First-principles data

With r2SCAN+U, we obtain for LiTlCoF6 [#102] a field gradient Vzz (Co) of -9.88 ×10²¹ V/m², a field gradient's asymmetry (Co) of 0.14, a quadrupole coupling size (Co) of 100 MHz and a highest NQR line (Co) of 21.5 MHz.
With r2SCAN+rVV10, we obtain for C12H14CuN4O4 [#43] an electrons per atom (filled shells, Cu 3d) of 9.3, a band centre from the valence band top (filled shells, Cu 3d) of -2.25 eV, an electrons per atom (filled shells, C 2p) of 2.7, a band centre from the valence band top (filled shells, C 2p) of -5.33 eV, an electrons per atom (filled shells, O 2p) of 4.7 and a band centre from the valence band top (filled shells, O 2p) of -3.49 eV.
Calculations on ScPdAgAu [#119] with DFT (r2SCAN) yield a field gradient Vzz (Sc) of -1.18 ×10²¹ V/m², a field gradient's asymmetry (Sc) of 0.00, a quadrupole coupling size (Sc) of 6.25 MHz, a highest NQR line (Sc) of 1.34 MHz, a field gradient Vzz (Pd) of 1.48 ×10²¹ V/m² and a field gradient's asymmetry (Pd) of 0.00.
Calculations on Ir9In5B4 [#189] with DFT (r2SCAN) yield a states at the Fermi level per eV per atom of its element (Ir 5d) of 0.45, a states at the Fermi level per eV per atom of its element (In 5s) of 0.062, a states at the Fermi level per eV per atom of its element (In 5p) of 0.17 and a states at the Fermi level per eV per atom of its element (B 2p) of 0.095.